1. cubic Ta-Pt compound TaPt (Pm-3m): GAM reflectance (589 nm) 70.58 %, n(589 nm) 0.682, optical extinction coefficient at a wavelength of 589 nm 2.538, n(193 nm) 1.586, optical extinction coefficient at a wavelength of 193 nm 2.746
2. CrGaF6 (P3): PBEsol largest single-site spin moment (m_max) 2.711 μB, relative energy vs. R-3 ordering -1.291 meV/atom